BePd (Pm-3m) (on the lattice of BeNi) was studied in PW91, where its density of states within about 0.2 eV of the Fermi level equals 0.272 states/eV per atom and its mean Fermi velocity equals 6.705 10⁵ m/s. Within DFT (r2SCAN), Cu2Ag5In3 (Pm) ((001) in-plane biaxial strain of -1.5%) is found to have a density of states within about 0.2 eV of the Fermi level of 0.318 states/eV per atom. CoAgCu2 (C2/m) (+3% biaxial strain in the (001) plane, other dimensions held) was studied in DFT (LDA), where its density of states within about 0.2 eV of the Fermi level equals 1.061 states/eV per atom, its mean Fermi velocity equals 2.558 10⁵ m/s, its spin polarisation near the Fermi level equals -68.15 % and its largest spin moment on one atom equals 1.602 μB. MnNi2Zn (Pmmm) (+4.5% shear, axes [010] and [100]) was studied in DFT-PBE, where its density of states within about 0.2 eV of the Fermi level equals 0.443 states/eV per atom, its mean Fermi velocity equals 4.510 10⁵ m/s, its spin polarisation near the Fermi level equals 4.41 %, its largest spin moment on one atom equals 3.308 μB, its energy relative to the unstrained cell equals 8.973 meV/atom and its shear stress equals 5.277 GPa. Within DFT-PBE, NbRuIrCo (Pmmm) is found to have a density of states within about 0.2 eV of the Fermi level of 0.797 states/eV per atom and a mean Fermi velocity of 4.200 10⁵ m/s. Within GFN1-xTB (tight binding), NbSi3C2Ge2 (P3m1) is found to have a density of states within about 0.2 eV of the Fermi level of 0.669 states/eV per atom. Within DFT-PBE, ZrNbN2 (P4/mmm) ((001) in-plane biaxial strain of -3%) is found to have a density of states within about 0.2 eV of the Fermi level of 0.381 states/eV per atom and a mean Fermi velocity of 9.192 10⁵ m/s. LaCo2Si (R-3m) (on the lattice of LaPt2Si) was studied in optB86b-vdW, where its density of states within about 0.2 eV of the Fermi level equals 1.175 states/eV per atom, its mean Fermi velocity equals 2.081 10⁵ m/s and its largest spin moment on one atom equals 0.029 μB. Within DFT (LDA), NiWMoAl (F-43m) is found to have a density of states within about 0.2 eV of the Fermi level of 0.838 states/eV per atom and a mean Fermi velocity of 3.105 10⁵ m/s. Within DFT-PBEsol, BaZrAl4Ge4 (P2/m) (-1.5% biaxial strain in the (001) plane, other dimensions held) is found to have a density of states within about 0.2 eV of the Fermi level of 0.408 states/eV per atom. Ni3AgCu2Sn2 (Pmm2) ((001) in-plane biaxial strain of +3.6%) was studied in revPBE, where its density of states within about 0.2 eV of the Fermi level equals 0.612 states/eV per atom. CeNi2Ge2 (I4/mmm) was studied in AM05 (remark: doubtful), where its density of states within about 0.2 eV of the Fermi level equals 1.382 states/eV per atom.